DFT results

At the HSE06 hybrid DFT level, an O vacancy with added N near the interface of amorphous Al2O3 on amorphous InGa3Zn2O8 (0.7 Å into the amorphous Al2O3 from interface 1) (remark: one site in one model; the glass itself may hold the carrier; a lower electronic state wasn't relaxed; includes a wider rearrangement of the stack; its depth differs with its charge; this method missed its lab check) shows an E(+3/+2) − E$_V$, with E$_V$ of amorphous InGa$_3$Zn$_2$O$_8$ of 0.74 eV. According to LAK on r²SCAN geometries, an O atom (bonded to 2 In and 1 Zn; 2.78 Å from the defect) at an O vacancy holding two H (charge 0; as two H on metals; the missing O was bonded to 1 Ga and 3 Zn; nearest metals Zn at 1.7 Å, Zn at 1.9 Å, Zn at 1.9 Å, Ga at 2.4 Å and In at 3.5 Å) in a-In–Ga–Zn–O with cation ratio In:Ga:Zn = 1:2:1 (remark: such values missed their lab check; a learned potential made the glass; includes a lasting rearrangement of the glass) has a C_Q (e²qQ/h) of ¹⁷O of 5.07 MHz. At the r2SCAN meta-GGA level, the coincidence interface of tetragonal MoSi2(110) with N-terminated wurtzite AlN(000-1) (matched at 4:9 surface cells, rotated by 0.1°, AlN strained by -2.8% and -3.1%) (remark: not checked against measurements; an idealized interface; a lower structure may exist) shows a work of separation for cleavage within the MoSi$_2$, with its interfacial layer left attached of 3.26 J m⁻². According to detailed balance with unit sticking on r²SCAN+rVV10//rev-vdW-DF2, Ru(0001) with adsorbed BCl$_3$ (remark: the same calculation in rev-vdW-DF2 missed its lab check on binding energies) has a log10 of the desorption rate constant in s⁻¹ at 200 °C of -4.9, a log10 of the desorption rate constant in s⁻¹ at 300 °C of -1.3 and a log10 of the desorption rate constant in s⁻¹ at 400 °C of 1.2. At the r²SCAN+rVV10//rev-vdW-DF2 level, the reaction CHNH* → HCN* + H* on Si-terminated NiSi2(111) (remark: the same calculation in rev-vdW-DF2 missed its lab check) shows an activation barrier relative to the adsorbed reactant of 1.53 eV. According to r²SCAN+rVV10, Ta(110) with Sn on 1/4 of the lattice sites of the first layer (remark: the added element's arrangement is assumed) has a work function φ of 4.4 eV. At the r²SCAN+rVV10 level, the reaction CH4(g) → CH3* + H* (dissociative adsorption; CH3 goes to the Ga adatom and H to the N rest atom) at an adatom and the nearest rest atom (bare Ga and bare N) on clean (2×2)-reconstructed GaN(000$\bar{1}$) with gallium adatoms (1.05 nm² surface cell) (remark: not checked against measurements) shows an E$_{ads}$ of the unreacted molecule (negative = bound) of -0.19 eV and a reaction energy relative to the separated reactants of -2.55 eV. According to transition-state theory on rev-vdW-DF2//r²SCAN+rVV10, dicarbonyl(methylcyclopentadienyl)(nitrosyl)molybdenum adsorbed on a full inhibitor layer of bis(dimethylamino)dimethylsilane (bound by SiMe2(NMe2)2 → SiC4H12N* + C2H6N*; 1.3 per nm²), less one molecule per cell, on bare W(110) (1.48 nm² cell) (remark: not checked against measurements; with estimated vibrations) has an Arrhenius activation energy for molecular desorption (250 °C) of 4.21 eV, a lg(k$_{des}$/s⁻¹), molecular desorption, T = 150 °C of -28.1, a lg(k$_{des}$/s⁻¹), molecular desorption, T = 250 °C of -18.5 and a lg(k$_{des}$/s⁻¹), molecular desorption, T = 350 °C of -12.0. At the transition-state theory on ωB97M-V//PBE0-D3(BJ) level, the gas-phase reaction SEt2 → SHEt + C2H4 (remark: not checked against measurements) shows a decadic logarithm of k∞ in s⁻¹ at a temperature of 200 °C of -18.0, a decadic logarithm of k∞ in s⁻¹ at a temperature of 300 °C of -12.4 and a decadic logarithm of k∞ in s⁻¹ at a temperature of 400 °C of -8.4. At the RPBE on rescaled r²SCAN geometries level, the bound N–vacancy pair, with the vacancy on the C site, in TaC (tantalum carbide) (Fm$\bar{3}$m, no. 225) (N coordinated by 6 Ta, vacancy formation energy included, N from NH$_3$ releasing H$_2$, removed C referenced to elemental C) (remark: not checked against measurements) shows a solution energy E$_{sol}$ excluding zero-point energy of 0.58 eV and an E$_{sol}$ incl. r2SCAN ZPE of 0.15 eV. According to transition-state theory on optB88-vdW//r²SCAN+rVV10 (no better than guessing on published processes), the initial uptake of tetrakis(dimethylamido)molybdenum with no inhibitor on non-crystalline MoO$_3$ bearing 4.1 surface OH per nm² as a stand-in for the native oxide of Mo metal in comparison with non-crystalline SiO$_2$ bearing 4.1 surface OH per nm² (precursor pressure of 10 Pa) (remark: r2SCAN+rVV10 missed its lab check on sticking probabilities; first steps on ideal surfaces, not a film's selectivity; one patch of a glass that a learned potential made; the slab has a lower form; this approach missed its lab check on selectivity; uptake on SiO2 may be too high; uptake on oxidised Mo may be too high) has a lg of the uptake rate on surface-oxidised Mo relative to that on SiO$_2$, at 150 °C of 0.0, a lg of the uptake rate on surface-oxidised Mo relative to that on SiO$_2$, at 250 °C of 0.0 and a lg of the uptake rate on surface-oxidised Mo relative to that on SiO$_2$, at 350 °C of 0.0. At the transition-state theory on HSE06-D3(BJ)//r²SCAN+rVV10 level, the reaction [C4H10O3Si]H* + HfCp(NMe2)3 → [C4H10O3Si]Hf(C5H5)(NMe2)2* + HNMe2 (HfCp(NMe2)3 = (cyclopentadienyl)tris(dimethylamido)hafnium) at a full inhibitor layer of butyltrihydroxysilane (bound by Si(nBu)(OH)3 + NH2* → SiC4H11O3* + NH3; 3.4 per nm²) on amorphous Si$_3$N$_4$ with 4.3×10¹⁴ cm⁻² NH$_2$ and 4.3×10¹⁴ cm⁻² NH (in-plane cell area 1.16 nm², pressure of the gas 10 Pa) (remark: not checked against measurements; an unconfirmed saddle; its edge-sharing tetrahedra may be unusually reactive; one patch of a glass that a learned potential made; the slab has a lower form; with estimated vibrations) shows an Arrhenius E$_a$ of the reaction from the adsorbed state at 250 °C of 0.81 eV, a log10(k/s⁻¹) from the adsorbed state at 250 °C of 1.2, a log10 k$_r$ (reverse reaction, k$_r$ in s⁻¹) at 250 °C of 9.8 and a log10 of the reactive sticking coefficient at 250 °C of -12.3.